Simulation summary

HO2⁻ oxidation of the germanium–hydrogen bond of GeH(GeH3)(OH)-H, a cluster representing germanium, in aqueous medium (3 additional explicit water molecules, 1 M etchant, single-step oxidation, alternative to the lowest pathway found) was studied in LC-ωPBE-D3(BJ)/SMD//B3LYP-D4 (remark: this method missed its lab check; ωB97M-V's barriers for Ge and SiGe are far above those from measured etch rates), where its overall free-energy barrier ΔG‡ (25 °C, largest climb from the reactants or any earlier minimum) equals 139.8 kJ/mol. H2SO5 oxidation of the Si–H bond of the Si model cluster SiH2(SiH3)–H in water (one-step oxidation mechanism, with 3 additional explicit waters, etchant as a preformed complex at 1 M) was studied in DLPNO-CCSD(T)/CBS//B3LYP-D4 plus ωB97M-V/SMD solvation (remark: this method missed its lab check; B3LYP-D4 and ωB97M-V disagree, so the saddle may be misplaced), where its overall free-energy barrier ΔG‡ (25 °C, largest climb from the reactants or any earlier minimum) equals 114.5 kJ/mol and its base-10 logarithm of the per-bond Eyring rate in s⁻¹ at 25 °C and a pre-associated etchant concentration of 1 mol L⁻¹ equals -7.3. the aqueous cleavage of the Si-Si bond of SiF3-SiH2PH2 (a cluster model of phosphorus-doped silicon) by HF (with 3 extra explicit water molecules and 1 M etchant, via an associative route) was studied in PBE0-D3(BJ)/SMD//B3LYP-D4 (remark: this method missed its lab check), where its overall free-energy barrier ΔG‡ (25 °C, largest climb from the reactants or any earlier minimum) equals 111.3 kJ/mol and its log₁₀(k_TST/s⁻¹) per bond (25 °C, [etchant] = 1 M) equals -6.7. SiGe oxide etching by HF2⁻(aq) (cluster Ge(OH)F2-OSiH3, Ge-O bond broken) (microsolvated by 3 extra waters, 1 mol/L etchant, associative route, not the most favorable path found) was studied in PBE0-D3(BJ)/SMD//B3LYP-D4 (remark: this method missed its lab check; rough, as a constrained structure stands in for a saddle), where its overall free-energy barrier ΔG‡ (25 °C, largest climb from the reactants or any earlier minimum) equals 40.2 kJ/mol. Within ωB97M-V/C-PCM//B3LYP-D4, Al-O bond breaking by H2O2(aq), without O-O scission, in Al2O3 modeled as an AlCl2(H2O)-OAl(OH)2(H2O) cluster (+3 explicit H₂O, c(etchant) = 1 mol/L, metal first coordinates the entering group, alternative to the most favorable path found) (remark: this method missed its lab check; the metal has fewer neighbors than in many solids, so may react far more easily than its film; the metal may hold too few waters; ωB97M-V's barriers on metals are below measured ones; forms with a further bridge, which can be much lower, were left out) is found to have an overall free-energy barrier ΔG‡ (25 °C, largest climb from the reactants or any earlier minimum) of 65.6 kJ/mol. the aqueous cleavage of the Si-Si bond of SiH3-SiH3 (a cluster model of silicon) by water (4 further explicit waters, in pure water, an alternative to the lowest path found, direct path with no adduct) was studied in PBE0-D3(BJ)/SMD//B3LYP-D4 (remark: this method missed its lab check), where its overall free-energy barrier ΔG‡ (25 °C, largest climb from the reactants or any earlier minimum) equals 129.1 kJ/mol. the NH3-aided breaking of the Si-Si bond by H2O under aqueous conditions in silicon modeled as the cluster SiH(OH)2-SiH3 (microsolvated by 3 extra waters, 1 mol/L etchant, associative route, not the most favorable path found) was studied in PBE0-D3(BJ)/SMD//B3LYP-D4 (remark: this method missed its lab check), where its overall free-energy barrier ΔG‡ (25 °C, largest climb from the reactants or any earlier minimum) equals 49.7 kJ/mol. the aqueous cleavage of the Ti-O bond of Ti(OH)3-OTi(OH)3 (a cluster model of TiO2) by H3PO4 (2 further explicit waters, etchant at 1 mol/L, an alternative to the lowest path found, a path on which the metal first binds the new group) was studied in r2SCAN-D4/SMD//B3LYP-D4 (remark: this method missed its lab check; the metal has fewer neighbors than in many solids, so may react far more easily than its film; the metal may hold too few waters; ωB97M-V's barriers on metals are below measured ones; forms with a further bridge, which can be much lower, were left out), where its overall free-energy barrier ΔG‡ (25 °C, largest climb from the reactants or any earlier minimum) equals 63.4 kJ/mol. the aqueous cleavage of the Si-N bond of SiF3-NHSi(CH3)3 (a cluster model of SiCN) by HF with H3O⁺ (3 further explicit waters, etchant at 1 mol/L, its parts already together, associative path) was studied in ωB97M-V/C-PCM//B3LYP-D4 (remark: this method missed its lab check; another path, with a much lower barrier, may be taken instead; ωB97M-V's Si-N barriers are far below those from measured etch rates), where its free energy of activation ΔG_act (25 °C, max. rise from reactants or any prior minimum, even off-path) equals 68.8 kJ/mol and its base-10 logarithm of the per-bond Eyring rate in s⁻¹ at 25 °C and a pre-associated etchant concentration of 1 mol L⁻¹ equals 0.7. F⁻-induced Si–Si bond scission in the silicon model cluster SiF3–SiH2OH in water (with 3 extra explicit water molecules and 1 M etchant, via an associative route) was studied in PBE0-D3(BJ)/SMD//B3LYP-D4 (remark: this method missed its lab check), where its overall free-energy barrier ΔG‡ (25 °C, largest climb from the reactants or any earlier minimum) equals 90.9 kJ/mol and its log₁₀(k_TST/s⁻¹) per bond (25 °C, [etchant] = 1 M) equals -3.1. Ga–Sb bond oxidation in Ga(OH)2(H2O)-SbH2 (GaSb cluster model) by aqueous Br2 (3 additional explicit water molecules, 1 M etchant, single-step oxidation, alternative to the lowest pathway found) was studied in LC-ωPBE-D3(BJ)/SMD//B3LYP-D4 (remark: this method missed its lab check; the metal has fewer neighbors than in many solids, so may react far more easily than its film; the metal may hold too few waters; ωB97M-V's barriers on metals are below measured ones), where its overall free-energy barrier ΔG‡ (25 °C, largest climb from the reactants or any earlier minimum) equals 39.0 kJ/mol. Hf-O bond breaking by H2O2(aq), without O-O scission, in HfO2 modeled as a Hf(OH)2F-OHf(OH)3 cluster (3 additional explicit water molecules, 1 M etchant, pathway in which the metal first binds the incoming group) was studied in LC-ωPBE-D3(BJ)/SMD//B3LYP-D4 (remark: this method missed its lab check; the metal has fewer neighbors than in many solids, so may react far more easily than its film; the metal may hold too few waters; ωB97M-V's barriers on metals are below measured ones; forms with a further bridge, which can be much lower, were left out), where its overall free-energy barrier ΔG‡ (25 °C, largest climb from the reactants or any earlier minimum) equals 65.3 kJ/mol and its log₁₀(k_TST/s⁻¹) per bond (25 °C, [etchant] = 1 M) equals 1.4. Within PBE0-D3(BJ)/SMD//B3LYP-D4, the Si-Si bond-cleavage reaction of Si(OH)3-SiH2BH3⁻ with HF2⁻ in aqueous medium (B-doped Si cluster model) (microsolvated by 3 extra waters, 1 mol/L etchant, associative route, not the most favorable path found) (remark: this method missed its lab check; continuum solvation is poor at so high a charge) is found to have an overall free-energy barrier ΔG‡ (25 °C, largest climb from the reactants or any earlier minimum) of 121.6 kJ/mol. Within ωB97M-V/SMD//B3LYP-D4, the wet-etch step in which aqueous OH⁻ breaks the Si-N bond of the SiCN cluster model Si(OH)3-N(CH3)SiH3 (with 3 extra explicit water molecules and 1 M etchant, via an associative route) (remark: this method missed its lab check; ωB97M-V's Si-N barriers are far below those from measured etch rates) is found to have an overall free-energy barrier ΔG‡ (25 °C, largest climb from the reactants or any earlier minimum) of 58.5 kJ/mol, a log₁₀(k_TST/s⁻¹) per bond (25 °C, [etchant] = 1 M) of 2.5 and a log10 of the dilute-limit bimolecular TST rate constant per bond in M⁻¹ s⁻¹ at 25 °C of 4.9. Within PBE0-D3(BJ)/SMD//B3LYP-D4, the aqueous cleavage of the Si-H bond of Si-H at a corner of a ten-atom cage cut from silicon and capped with H, as on a (111) face (a cluster model of silicon) by HF2⁻ with NH4⁺ (3 additional explicit water molecules, 1 M preassociated etchant, alternative associative pathway, not the lowest path found) (remark: this method missed its lab check) is found to have an overall free-energy barrier ΔG‡ (25 °C, largest climb from the reactants or any earlier minimum) of 121.2 kJ/mol. Within LC-ωPBE-D3(BJ)/SMD//B3LYP-D4, the aqueous cleavage of the W-N bond of WO2(OH)-NHWO2OH (a cluster model of the oxidised surface of a nitride of W) by HCl (3 further explicit waters, etchant at 1 mol/L, its parts already together, a path on which the metal first binds the new group) (remark: this method missed its lab check; the metal has fewer neighbors than in many solids, so may react far more easily than its film; the metal may hold too few waters; ωB97M-V's barriers on metals are below measured ones; forms with a further bridge, which can be much lower, were left out) is found to have an overall free-energy barrier ΔG‡ (25 °C, largest climb from the reactants or any earlier minimum) of 31.8 kJ/mol and a base-10 logarithm of the per-bond Eyring rate in s⁻¹ at 25 °C and a pre-associated etchant concentration of 1 mol L⁻¹ of 7.2.